When a Ga atom (bonded to 4 O; 3.81 Å from the defect) at an O vacancy (charge +2; the missing O was bonded to 1 In, 1 Ga and 1 Zn; nearest metals In at 1.8 Å, Zn at 2.1 Å, Ga at 2.5 Å, Zn at 2.8 Å and Zn at 3.1 Å) in amorphous InGaZnO4 of low density (5.24 g/cm³) is calculated with HSE06 on r²SCAN geometries (remark: such values missed their lab check; a learned potential made the glass; includes a lasting rearrangement of the glass), the C_Q(⁷¹Ga) is 23.3 MHz.
When the gas-phase dissociative electron attachment e⁻ + InH2(NEtMe) → InH2 + NEtMe⁻ is calculated with B2GP-PLYP-D3(BJ)//ωB97X-D3(BJ) (remark: not checked against measurements), the thermochemical threshold Eth(0 K) is 2.18 eV.
We ran RPBE ΔSCF on r²SCAN+rVV10 geometries on a Mo atom (in MoO2; bonded to 2 O, and to 4 Pt of the surface) of the adsorbed product of the step MoO2Cl* → MoO2* + Cl* (earlier: MoO2Cl2 dissociates at its bond to Cl) on adsorbate-free Pt(111) (surface coverage 0.94 nm⁻²) (remark: not checked against measurements; the program warned about the relaxation's electronic state; the product may have lower forms; less sure for a transition metal in a compound) and found that its binding-energy shift ΔEB of the Mo 3d5/2 level from that of Mo bound to 2 O and 2 Cl in gaseous MoO2Cl2 after addition of the adsorbate-free surface's work function φ is -4.44 eV.
We ran r²SCAN+rVV10 on the reaction SiMe3* → SiMe2* + Me* (further dissociation; following SiMe3(NMe2) → SiMe3* + NMe2*; the grafted Si is bonded to three Co of the surface) on bare Co(0001) (0.84 nm² cell) (remark: not checked against measurements) and found that its reaction energy is 0.26 eV and its reaction energy to the product, at the best site found is -0.10 eV.
We ran r²SCAN on HSE06 geometries on the Vac_{Ti}-Vac_{O} complex in tetragonal SrTiO3 (charge -1, spin 1/2, on the O site with 4 Sr and 2 Ti at a mean 2.49 Å, about C1 symmetry, nucleus: Sr with 11 O at 2.51 to 2.84 Å, 2.51 Å from the atom with the most spin) (remark: this charge is never the stable one; some of the distortion may be the host's own) and found that its ⁸⁷Sr quadrupolar coupling constant CQ is -37.0 MHz and its net spin within the atom's Voronoi cell is -0.004 electrons.
We ran r²SCAN+rVV10 on the reaction PhCOOH → C7H5O2* + H* (by O-H scission; PhCOOH = benzoic acid) on clean copper (111) surface (0.88 nm² surface unit cell) and found that its Bader partial charge on the reacting Cu atom in the transition-state structure is 0.06 e, its Bader partial charge on the reacting O atom in the transition-state structure is -1.15 e and its Bader partial charge on the reacting H atom in the transition-state structure is 0.10 e.
We ran r²SCAN+rVV10 on the reaction Sc-O + H2O → Sc-OH + H-O of one molecule with one Sc-O bond in a-Sc2O3 (at one 2.04 Å bond picked as typical, with the attacked Sc bonded to 5 O, and the leaving O to 4 Sc at angles of 88°, 89° and 134° to the bond, in the product) (remark: a learned potential made the glass; other bonds change too; the molecule falls apart with no barrier; the attacked bond doesn't fully break) and found that its Sc–O distance for the scissile bond (attacked to departing atom) is 2.20 Å, its internuclear distance r between the attacked scandium and the oxygen of the attacking molecule is 2.15 Å, its distance d(O–H) between the molecule's O and the H being transferred is 3.18 Å and its distance between the leaving-group oxygen and the transferring hydrogen is 1.02 Å.
We ran r2SCAN on an O vacancy in a stack of monoclinic HfO2(001) between TaC(001) electrodes (4.6 Å from the electrode's outer plane at interface 1, in the monoclinic HfO2, at a site bonded to 3 Hf, 7.5×10¹³ per cm²) (remark: one site in one model) and found that its defect charge state in electronic equilibrium with the electrode is 0.00 e, its Bader electrons gained by the electrode from the defect is -0.02 and its smallest Hf-Hf separation across the vacancy is 3.38 Å.
We ran transition-state theory on ωB97M(2)//PBE0-D3(BJ) on the gas-phase reaction AlH2(OtBu) → AlH2(OH) + Me2C=CH2 (remark: not checked against measurements) and found that its log10(k∞/s⁻¹) at 200 °C is -14.0, its log10(k∞/s⁻¹) at 300 °C is -9.1 and its log10(k∞/s⁻¹) at 400 °C is -5.6.
When HNEtMe adsorbed on hydroxylated monoclinic ZrO2(-111), with 4.5 bridging OH per nm² (associative (non-dissociative) adsorption at 0.75 nm⁻²) is calculated with r²SCAN+rVV10, the deformation energy of the surface is 0.18 eV, the adsorbate distortion energy is 0.09 eV, the interaction energy of adsorbate and substrate frozen in their adsorbed geometries is -1.63 eV and the nonlocal dispersion contribution to the adsorption energy is -0.38 eV.
We ran HSE06 ΔSCF on r²SCAN+rVV10 geometries on a Cl atom (bonded to Si of the surface) of reacted AlCl3 (split into AlCl2F (with F from the slab, on F) and Cl (on Si)) on F/Si(100)-(2×1) (1 ML, one F per dimer atom) (surface coverage 0.85 nm⁻²) (remark: its lab check passed, but had no case like this; other products may be lower) and found that its Cl 2p3/2 XPS peak position on a binding-energy scale zeroed at the adsorbate-free surface's vacuum level and calibrated with one measured line is 205.45 eV.
When formation of separated CoCl2⁻ and NH3 from the weakly bound fragment complex CoCl2(NH3)⁻ in the gas phase is calculated with ωB97M-V//ωB97X-D3(BJ) (remark: not checked against measurements), the D(0 K) is 0.21 eV.
When an In atom (with a share of the trapped electrons; neighbours O at 2.07, 2.10 and 2.30 Å; nearest metal In at 2.78 Å; 3.05 Å from the defect) at an O vacancy holding one H (charge -1; as H on metal; the missing O was bonded to 3 In and 1 Zn; nearest metals Zn at 1.9 Å, In at 2.2 Å, In at 2.6 Å, In at 3.1 Å and Zn at 3.7 Å) in In-Ga-Zn oxide (amorphous, 1:1:2 metal atomic ratio) is calculated with r2SCAN (remark: not checked against measurements; a learned potential made the glass; metals trap two of the electrons, and in HSE06 such forms are almost never as stable as charge +1; includes a lasting rearrangement of the glass; without the cell's charged background, about 0.2 eV higher per unit of positive charge; with the core hole its sign may differ), the initial-state In 1s binding energy relative to the average for indium in the defect-free film is 0.46 eV and the initial-state chemical shift of the In 1s XPS binding energy from the same atom's defect-free value is 0.25 eV.
When the reaction SiH2F* → SiHF* + H* on Ru(0001) is calculated with rev-vdW-DF2 (remark: this method missed its lab check), the ETS − EIS, with the adsorbed reactant as initial state is 0.01 eV.
We ran PBEsol on the band of the torsion of OH bonded to Ga (mixed with the Ga-O stretch of OH bonded to Ga; torsion of OH2 bonded to Ga; the highest in wavenumber of 4 such; one mode per cell) on GaN(0001) with three OH and one H2O per four surface Ga atoms (one adsorbate on each) (1.0 nm² supercell) (remark: not checked against measurements; the slab has an unscreened polarization field) and found that its IR intensity per cell with the field normal to the surface is 0.0 km/mol.
We ran HSE06 on r²SCAN geometries on a Ga atom (bonded to 4 O at 1.81 to 1.89 Å) in amorphous In-Ga-Zn oxide (In:Ga:Zn = 4:1:1) (defect-free, quenched sample 2) (remark: such values missed their lab check; a learned potential made the glass) and found that its C_Q(⁷¹Ga) is -13.4 MHz.